DFT results

near-interface C_Si defect in SiO2/4H-SiC(11-20), 3.8 Å into the 4H-SiC from interface 1, at a site bonded to 4 C
functional: HISS
remark: one site in one model; shallow levels aren't counted
q (stable for all E_F in the 4H-SiC gap): 0.00 e